We ran r2SCAN on monoclinic lutetium niobium oxide LuNbO4 (space group #12) and found that its Fröhlich coupling constant α for electrons is 3.77, its electron polaron binding energy is 249 meV, its electron-polaron mass m_pol is 3.4 m₀ and its ⟨ħω_LO⟩ is 63 meV. When orthorhombic barium yttrium selenide BaY2Se4 (space group #62) is calculated with r²SCAN+rVV10 and r²SCAN, the ⟨ħω_LO⟩ is 27 meV.